Computed values

NiRhF4 in P-1; r2SCAN+U; nearest neighbours (Ni–F): 1.92 Å; nearest neighbours (Rh–F): 1.94 Å